First-principles data

## ScAu2AgGa2 in P-3m1
PET-OMAD-S (machine-learned potential) results
minimum optical phonon frequency ω_min at the Γ point (imaginary modes negative): 29.92 1/cm

## Al5TaTi4 in P2/m
PET-OMat-S (machine-learned potential) results
minimum optical phonon frequency ω_min at the Γ point (imaginary modes negative): 86.13 1/cm

## PdTiP in Pnma
SevenNet-l3i5 (machine-learned potential) results
minimum optical phonon frequency ω_min at the Γ point (imaginary modes negative): 60.92 1/cm

## K2Li2HfSe4 in C2/m
PET-MAD-S 1.6 (machine-learned potential) results
minimum optical phonon frequency ω_min at the Γ point (imaginary modes negative): 62.62 1/cm

## MoW4Ta in P-3m1
PET-OMAD-S (machine-learned potential) results
minimum optical phonon frequency ω_min at the Γ point (imaginary modes negative): 138.4 1/cm

## PdTa2 in Fmmm
PBEsol results
minimum optical phonon frequency ω_min at the Γ point (imaginary modes negative): 87.06 1/cm

## Al3PtTi2 in Cmmm
PBEsol results
minimum optical phonon frequency ω_min at the Γ point (imaginary modes negative): 111.5 1/cm

## AgAuSn in F-43m
SevenNet-l3i5 (machine-learned potential) results
minimum optical phonon frequency ω_min at the Γ point (imaginary modes negative): 81.22 1/cm

## InAg4Au in P3m1
PBEsol results
minimum optical phonon frequency ω_min at the Γ point (imaginary modes negative): 35.41 1/cm

## ZrHfS2Te2 in C2/m
rVV10 results
minimum optical phonon frequency ω_min at the Γ point (imaginary modes negative): 58.23 1/cm

## Co3Fe2Mn2 in Imm2
PBEsol results
remark: doubtful
minimum optical phonon frequency ω_min at the Γ point (imaginary modes negative): 106.9 1/cm

## ZnMn2O6 in P-31m
PET-OMat-S (machine-learned potential) results
minimum optical phonon frequency ω_min at the Γ point (imaginary modes negative): 150.2 1/cm